DFT results

According to r2SCAN meta-GGA, diffusion of P within the plane of the Σ3 (111)/[1-10] symmetric tilt GB of FCC Rh (remark: this method missed its lab check) has a segregation energy from its most stable site in bulk Rh (negative if bound) of -0.07 eV.